Calculated properties

When Ag2Cl5Na3 [C2/m, monoclinic] is calculated with DFT (PBE), the unit-cell parameter a is 13.14 Å, the b is 4.031 Å, the c-axis lattice parameter is 9.802 Å, the calculated density is 3.388 g/cm^3, the average nearest-neighbor distance ⟨d_NN⟩ is 2.817 Å and the lattice angle β of the conventional cell is 119.3 degrees.

When CdSe3TeZn3 [Pmm2, orthorhombic] (+1.8% shear strain between [010] and [100]) is calculated with PBE0@PBE, the theoretical E_g is 2.3 eV.